r2SCAN+U predicts that Cr1 O24 Sb3 V6 [R3, no. 146] has a conduction-band effective mass of 2.20 m₀.

r2SCAN+U gives Co3 O8 Zn2 [P-1, no. 2] a conduction-band effective mass of 9.10 m₀.

r2SCAN+rVV10 gives C9H11N3O3S2 [P-1, no. 2] a conduction-band effective mass of 4.80 m₀.

r2SCAN+rVV10 gives C18H18GeSn [P-1, no. 2] a conduction-band effective mass of 2.70 m₀.

r2SCAN+rVV10 gives Al1 Cl6 In1 Pb1 [P312, no. 149] a conduction-band effective mass of 0.91 m₀.

r2SCAN+rVV10 predicts that Ba1 Ga1 S4 Sb1 [P21/m, no. 11] has a conduction-band effective mass of 1.20 m₀.

r²SCAN gives Mo1 O10 Pu4 [R-3m, no. 166] a conduction-band effective mass of 13.00 m₀.

r²SCAN gives O3 Sr1 Zr1 [R-3c, no. 167] a conduction-band effective mass of 0.84 m₀.